Simulation summary

Crystal & Case & Method & Remark & Result \\
\hline
second transition state in the aqueous cleavage of the Ga-Sb bond of Ga(OH)2(H2O)-SbH2 (a cluster model of GaSb) by acid hydrolysis with H3O⁺ & 3 further explicit waters, etchant at 1 mol/L, hydrolysis; at this point: Ga-O forms and Ga-Sb breaks & ωB97M-V/SMD//B3LYP-D4 & - & Wiberg bond index (WBI) for the Ga-Sb bond to the departing group 0.75; IAO atomic charge at the Ga centre 1.12 e; partial charge on the leaving antimony from intrinsic atomic orbital analysis 0.71 e; Wiberg bond order (WBO) of the forming gallium–oxygen bond 0.11 \\
first intermediate in the aqueous oxidation of the Ga-Sb bond of GaCl2(H2O)-SbH2 (a cluster model of GaSb) by Br2 & 3 further explicit waters, etchant at 1 mol/L, multistep oxidation; at this point: with the bond whole and no new group other than water on the metal after the oxidant has split & ωB97M-V/SMD//B3LYP-D4 & - & Wiberg bond index (WBI) for the Ga-Sb bond to the departing group 0.72; IAO atomic charge at the Ga centre 0.82 e; partial charge on the leaving antimony from intrinsic atomic orbital analysis 0.87 e \\
the second transition state in the aqueous cleavage of the Ga-Sb bond of Ga(OH)2(H2O)-SbH2 (a cluster model of GaSb) by H3PO4 & 3 further explicit waters, etchant at 1 mol/L, a path on which the metal first binds the new group; at this point: 2 H transfers & ωB97M-V/SMD//B3LYP-D4 & - & Wiberg bond index (WBI) for the Ga-Sb bond to the departing group 0.86; IAO atomic charge at the Ga centre 1.06 e; partial charge on the leaving antimony from intrinsic atomic orbital analysis 0.47 e \\
second transition state in the aqueous oxidation of the Ga-Sb bond of Ga(OH)2(H2O)-SbH2 (a cluster model of GaSb) by H2O2 & 3 further explicit waters, etchant at 1 mol/L, multistep oxidation; at this point: Ga-O forms, Sb-O forms, Ga-Sb breaks and O-O breaks & ωB97M-V/SMD//B3LYP-D4 & probably too high, as this functional overestimates saddles with a long O-O bond & Wiberg bond index (WBI) for the Ga-Sb bond to the departing group 0.75; IAO atomic charge at the Ga centre 1.05 e; partial charge on the leaving antimony from intrinsic atomic orbital analysis 0.23 e; Wiberg bond order (WBO) of the forming gallium–oxygen bond 0.04 \\